Crystal	Case	Method	Remark	¹⁷O NMR quadrupolar coupling parameter C_Q [MHz]	Quadrupole asymmetry parameter η
InGaZnO₄ in the amorphous state	O atom (bonded to 1 In, 2 Ga and 1 Zn; 3.10 Å from the defect) at interstitial H (charge -1; as a hydroxyl; nearest metals Zn at 2.2 Å, Ga at 2.4 Å, Ga at 2.6 Å, In at 2.7 Å and Ga at 3.1 Å)	r²SCAN	such values missed their lab check; a learned potential made the glass; the structure isn't a minimum in HSE06; metals trap two of the electrons, and in HSE06 such forms are almost never as stable as charge +1; includes a lasting rearrangement of the glass	-3.09	0.52